DFT results

[optB88-vdW//rev-vdW-DF2] COOH adsorbate on Ru(0001) precovered with ethylcyclopentadienyl at an areal density of 1.9 nm⁻², 1.59 nm² surface supercell (remark: the same calculation in rev-vdW-DF2 missed its lab check on clean surfaces; the clean surface's cell may differ in width): change in adsorption energy from the clean surface (positive if weaker) = -0.03 eV
[RPBE//rev-vdW-DF2] Mo(N(CH3)2)4 adsorbed on Mo(110) precovered with 4.6 H per nm², 1.75 nm² surface supercell (remark: the same calculation in rev-vdW-DF2 missed its lab check on clean surfaces; an adsorbed state may be short-lived): change in adsorption energy from the clean surface (positive if weaker) = -0.06 eV